Computed values

AgRh2S4 (Fd-3m) / r²SCAN / occupation n_4d per Ag atom: 9.7 / Ag 4d-band center vs. EF (occupied states): -3.92 eV / occupation n_4d per Rh atom: 7.8 / Rh 4d-band center vs. EF (occupied states): -2.68 eV / occupation n_3p per S atom: 4.5 / S 3p-band center vs. EF (occupied states): -3.69 eV
LiBaClF2 (Cmcm) / r²SCAN / mean net atomic charge of Li from Bader analysis: 0.92 e / mean net atomic charge of Ba from Bader analysis: 1.69 e / mean net atomic charge of Cl from Bader analysis: -0.85 e / mean net atomic charge of F from Bader analysis: -0.88 e